DFT results

When O_i near the a-Al$_2$O$_3$/a-In$_3$GaZn$_2$O$_8$ interface (0.3 Å into amorphous Al$_2$O$_3$ from interface 1, bonded to 3 Al at charge 0 and to 3 Al + 1 In at charge -2) is calculated with HISS (remark: one site in one model; the defect moves or rebonds away from this site; the same calculation in HSE06 missed its lab check), the E$_t$ − E$_v$ (0/-2), a-In$_3$GaZn$_2$O$_8$ is 2.61 eV.
When Zn-on-Hf substitutional defect near the amorphous HfO$_2$/amorphous In$_3$GaZn$_2$O$_8$ heterointerface (1.7 Å from interface 2 in a-HfO$_2$, coordinated by 6 O) is calculated with DFT-r2SCAN (remark: one site in one model; a metastable level in HSE06; involves a charge at which the stack's own anions bond to each other; the same calculation in HSE06 missed its lab check), the E$_t$ − E$_v$ (+1/0), a-In$_3$GaZn$_2$O$_8$ is 0.18 eV and the E$_t$ − E$_v$ (0/-1), a-In$_3$GaZn$_2$O$_8$ is 0.88 eV.